According to optB88-vdW//rev-vdW-DF2, the reaction SiH2I2* → SiHI2* + H* on Ni/Si-terminated NiSi(111) precovered with 1.3 iPr-amd per nm² (1.54 nm² cell, iPr-amd: N,N'-diisopropylacetamidinate) (remark: not checked against measurements; an adsorbed state may be short-lived) has a reaction energy (each species adsorbed separately) of -1.06 eV. At the rev-vdW-DF2 level, the elementary step cyclo[C(CH3)CH2CH2CH2CH2]* → cyclo[C(CH3)CH2CH2CH2CH]* + H* on Si-terminated HfSi (210), axes b < c < a (remark: not checked against measurements) shows a reaction energy (each species adsorbed separately) of -0.01 eV.